When N_O point defect close to the interface of amorphous Al2O3 on amorphous InGa3Zn2O8 (5.2 Å into the amorphous Al2O3 from interface 1, at a site bonded to 4 Al) is calculated with r2SCAN meta-GGA (remark: one site in one model; one charge is only metastable; includes a wider rearrangement of the stack; not converged with the cell's size; the same calculation in HSE06 missed its lab check), the Et − Ev (+5/+4), a-InGa3Zn2O8 is 0.17 eV and the Et − Ev (+5/+3), a-InGa3Zn2O8 is 0.26 eV. We ran HISS on C_O point defect close to the interface of amorphous HfO2 on amorphous InGa3Zn2O8 (0.1 Å into the amorphous HfO2 from interface 1) (remark: one site in one model; a metastable level in HSE06; the same calculation in HSE06 missed its lab check) and found that its Et − Ev (-1/-2), a-InGa3Zn2O8 is 3.59 eV.